Sr₃Au₄Sn₂ (#12) by DFT (r2SCAN) -> maximum ρλ over the transport axes 45.7 ×10⁻¹⁶ Ω m²
Sc₃Co₄Al (#47) by DFT (r2SCAN) -> maximum ρλ over the transport axes 35.7 ×10⁻¹⁶ Ω m²
Cu₂O₂F (#15) by DFT (r2SCAN) -> maximum ρλ over the transport axes 383 ×10⁻¹⁶ Ω m²
HfSbTe (Immm) by r²SCAN+rVV10 -> maximum ρλ over the transport axes 200 ×10⁻¹⁶ Ω m²
Sr₃Pd₃Zn₂ (#63) by DFT (r2SCAN) -> maximum ρλ over the transport axes 40.6 ×10⁻¹⁶ Ω m²
Y₃ScIn₁₂ (#123) by DFT (r2SCAN) -> maximum ρλ over the transport axes 12.7 ×10⁻¹⁶ Ω m²
NbMo₃Ga₂C₂ (#156) by DFT (r2SCAN) -> maximum ρλ over the transport axes 29.6 ×10⁻¹⁶ Ω m²
schreibersite (Fe₂NiP) by DFT (r2SCAN) -> maximum ρλ over the transport axes 36.3 ×10⁻¹⁶ Ω m², degree of spin polarization of the current 63 %